DFT results

Calculations on 550 °C-annealed MoSe2 with a MoS2 content of 30% and niobium doping of 10^19.5 cm⁻³ (growth conditions: 900 °C, anion share 0.75, 10^−4 bar hydrogen) with VASP (PBEsol with hybrid band edges) (remark: hydrogen from H2 or its compound with the anion, whichever gives it the lower chemical potential) yield a log₁₀ of the hole density in cm⁻³ of 18.45, an acceptor ionization energy of 0.156 eV and a thermodynamic supersaturation of -0.588 eV.
With our DFT code (r2SCAN), we obtain for GaAs doped to 10^19.4 cm⁻³ with zinc and grown at 1000 °C with the anion chemical potential a fraction 0.5 of the way from the anion-poor to the anion-rich limit a log₁₀ of the hole density in cm⁻³ of 19.40, an acceptor ionization energy of 0.0222 eV, a log10 of the solid solubility limit in atoms/cm³ of 20.75 and a thermodynamic supersaturation of -0.802 eV.
Calculations on SnS, doped with 10^20.4 cm⁻³ Na and 10^20.5 cm⁻³ Sb, grown at 700 °C with anion share 1 and 10^−2.5 bar of hydrogen, annealed at 275 °C with HSE (33% exact exchange) defect energies in mass action (remark: hydrogen from H2 or its compound with the anion, whichever gives it the lower chemical potential) yield a log₁₀ of the hole density in cm⁻³ of 19.67, a log10 of the solid solubility limit in atoms/cm³ of 20.60 and a thermodynamic supersaturation of -0.0684 eV.
Calculations on Ga-doped Si with a doping level of 10^18.7 cm⁻³ and a growth temperature of 450 °C with VASP (PBEsol) yield a log₁₀ of the hole density in cm⁻³ of 18.70, a log10 of the solid solubility limit in atoms/cm³ of 18.44 and a thermodynamic supersaturation of 0.0588 eV.
With VASP (PBEsol with hybrid band edges), we obtain for GaAs doped to 10^18.02 cm⁻³ with beryllium and grown at 800 °C with the anion chemical potential a fraction 0.15 of the way from the anion-poor to the anion-rich limit a log₁₀ of the hole density in cm⁻³ of 17.98, a log10 of the compensating charge concentration in cm⁻³ of 13.17, a log10 of the solid solubility limit in atoms/cm³ of 19.49 and a thermodynamic supersaturation of -0.633 eV.
With VASP (PBEsol with hybrid band edges), we obtain for aluminum-doped 4H-SiC with a doping concentration of 10^19.4 cm⁻³, grown at 1700 °C, an anion share of 0.9 and a hydrogen pressure of 10^−1 bar (remark: hydrogen from H2 or its compound with the anion, whichever gives it the lower chemical potential) a log₁₀ of the hole density in cm⁻³ of 16.96, a log10 of the compensating charge concentration in cm⁻³ of 16.48 and a thermodynamic supersaturation of -0.146 eV.
With our DFT code (r2SCAN), we obtain for GaSe doped to 10^17.2 cm⁻³ with cadmium and grown at 650 °C with the anion chemical potential a fraction 0.9 of the way from the anion-poor to the anion-rich limit a log₁₀ of the hole density in cm⁻³ of 16.89, an acceptor ionization energy of 0.124 eV and a thermodynamic supersaturation of -0.00138 eV.
With HSE (33% exact exchange) defect energies in mass action, we obtain for SnS, doped with 10^18.82 cm⁻³ Li, grown at 350 °C with anion share 1 a log₁₀ of the hole density in cm⁻³ of 18.84, a log10 of the compensating charge concentration in cm⁻³ of 12.51 and a thermodynamic supersaturation of -0.176 eV.
Calculations on SnSe with 20% SnS, doped with 10^19.5 cm⁻³ Na, grown at 700 °C with anion share 0.85 with VASP (PBEsol with hybrid band edges) yield a log₁₀ of the hole density in cm⁻³ of 19.73, an acceptor ionization energy of 0.00159 eV, a log10 of the compensating charge concentration in cm⁻³ of 15.66 and a thermodynamic supersaturation of -0.359 eV.
Calculations on Ga-doped Ge with a doping level of 10^20.02 cm⁻³ and a growth temperature of 750 °C with our DFT code (r2SCAN) yield a log₁₀ of the hole density in cm⁻³ of 20.02, a log10 of the solid solubility limit in atoms/cm³ of 20.85 and a thermodynamic supersaturation of -0.594 eV.
Calculations on beryllium-doped GaSb with a dopant concentration of 10^19.75 cm⁻³, annealed at 550 °C after growth at 700 °C, an anion share of 0.65 and a hydrogen partial pressure of 10^−0.5 bar with VASP (PBEsol with hybrid band edges) yield a log₁₀ of the hole density in cm⁻³ of 19.75, a log10 of the compensating charge concentration in cm⁻³ of 16.55, a log10 of the solid solubility limit in atoms/cm³ of 19.97 and a thermodynamic supersaturation of -0.109 eV.
With our DFT code (r2SCAN), we obtain for BAs doped to 10^18.65 cm⁻³ with beryllium and grown at 900 °C with the anion chemical potential a fraction 0.24 of the way from the anion-poor to the anion-rich limit a log₁₀ of the hole density in cm⁻³ of 18.65, an acceptor ionization energy of 0.0464 eV, a log10 of the solid solubility limit in atoms/cm³ of 19.52 and a thermodynamic supersaturation of -0.399 eV.
Calculations on C-doped GaP (10^17 cm⁻³) grown at 900 °C with an anion share of 0 with VASP (PBEsol with hybrid band edges) yield a log₁₀ of the hole density in cm⁻³ of 16.98, an acceptor ionization energy of 0.0392 eV, a log10 of the compensating charge concentration in cm⁻³ of 12.58, a log10 of the solid solubility limit in atoms/cm³ of 16.01 and a thermodynamic supersaturation of 0.393 eV.
Calculations on InP–GaP mixed crystal with 30% GaP and Mg impurities at a density of 10^19.6 cm⁻³ (growth conditions: 1000 °C, anion share 0.4) with VASP (PBEsol with hybrid band edges) yield a log₁₀ of the hole density in cm⁻³ of 18.34, a log10 of the solid solubility limit in atoms/cm³ of 19.39 and a thermodynamic supersaturation of 0.0373 eV.
With our DFT code (r2SCAN), we obtain for ZnTe doped to 10^15.8 cm⁻³ with lithium and grown at 700 °C with the anion chemical potential a fraction 1 of the way from the anion-poor to the anion-rich limit a log₁₀ of the hole density in cm⁻³ of 18.75, a log10 of the compensating charge concentration in cm⁻³ of 12.16 and a thermodynamic supersaturation of -1.14 eV.
With VASP (PBEsol), we obtain for diamond (C), doped with 10^20 cm⁻³ B, grown at 1700 °C a log₁₀ of the hole density in cm⁻³ of 19.42, a log10 of the solid solubility limit in atoms/cm³ of 20.32 and a thermodynamic supersaturation of -0.314 eV.
Calculations on WSe2 doped to 10^19.3 cm⁻³ with tantalum and grown at 600 °C with the anion chemical potential a fraction 0.5 of the way from the anion-poor to the anion-rich limit with HSE06 defect energies with mass action yield a log₁₀ of the hole density in cm⁻³ of 18.35, a log10 of the solid solubility limit in atoms/cm³ of 20.53 and a thermodynamic supersaturation of -0.544 eV.
Calculations on GaP with 24% GaAs, doped with 10^18.5 cm⁻³ Be, grown at 950 °C with anion share 0.5 with HSE (33% exact exchange) defect energies in mass action yield a log₁₀ of the hole density in cm⁻³ of 18.43, a log10 of the solid solubility limit in atoms/cm³ of 19.56 and a thermodynamic supersaturation of -0.491 eV.
Calculations on silicon–germanium with 10% germanium content, grown at 850 °C and doped with beryllium to 10^20.2 atoms/cm³ with HSE (25% exact exchange in Si, 33% in Ge) defect energies with mass action yield a log₁₀ of the hole density in cm⁻³ of 17.88, a log10 of the compensating charge concentration in cm⁻³ of 14.47 and a thermodynamic supersaturation of 0.678 eV.
With VASP (PBEsol with hybrid band edges), we obtain for CuI doped to 10^19.25 cm⁻³ with selenium and grown at 350 °C with the anion chemical potential a fraction 0.6 of the way from the anion-poor to the anion-rich limit a log₁₀ of the hole density in cm⁻³ of 18.77, a log10 of the compensating charge concentration in cm⁻³ of 19.01, a log10 of the solid solubility limit in atoms/cm³ of 16.79 and a thermodynamic supersaturation of 0.159 eV.
With our DFT code (r2SCAN), we obtain for GaAs doped to 10^18 cm⁻³ with zinc and grown at 800 °C with the anion chemical potential a fraction 0.15 of the way from the anion-poor to the anion-rich limit a log₁₀ of the hole density in cm⁻³ of 17.94, a log10 of the solid solubility limit in atoms/cm³ of 20.10 and a thermodynamic supersaturation of -0.887 eV.
With VASP (PBEsol with hybrid band edges), we obtain for Ge, doped with 10^20 cm⁻³ Ga and 10^18.8 cm⁻³ Sb, grown at 900 °C a log₁₀ of the hole density in cm⁻³ of 19.97, a log10 of the solid solubility limit in atoms/cm³ of 20.67 and a thermodynamic supersaturation of -0.357 eV.
Calculations on GaAs, doped with 10^15.5 cm⁻³ Hg, grown at 550 °C with anion share 0.42 with VASP (PBEsol) yield a log₁₀ of the hole density in cm⁻³ of 16.42 and a thermodynamic supersaturation of -0.248 eV.
With our DFT code (r2SCAN), we obtain for CdTe doped to 10^19.5 atoms/cm³ with copper and to 10^19 atoms/cm³ with sulfur (grown at 400 °C, anion share 1) a log₁₀ of the hole density in cm⁻³ of 18.82, a log10 of the compensating charge concentration in cm⁻³ of 13.73 and a thermodynamic supersaturation of -0.0846 eV.